DFT results

According to PBEsol, HfNb2WP4 (Pmm2) has a density of states N(E) averaged over approximately EF ± 0.2 eV of 0.335 states/eV per atom, an isotropic shear modulus μ (Hill approximation) of 115.1 GPa, a VRH Young's modulus of 290.1 GPa, a ν_VRH of 0.260, a polycrystalline longitudinal sound velocity of 6.308 km/s and an isotropic aggregate VS of 3.593 km/s.